Computed values

crystal & case & theory & remark & Ir 4f7/2 binding energy (referenced to the Fermi level, calibrated to one measured line) [eV] & Ir 4f7/2 BE shift from the substrate signal [eV] \\
\hline
bare Ir(111) & surface Ir atom (bonded to 9 Ir, and to 2 C of the adsorbate; 0.1 Å above the adsorbate-free surface's top heavy atom) beside intact adsorbed RuCp2, coverage 0.98 per nm² & RPBE ΔSCF on r²SCAN+rVV10 geometries & its lab check passed, but had no case like this; partly dissociated, with a bond stretched by over 18%; at best metastable, as a reacted form is lower & 60.66 & -0.15 \\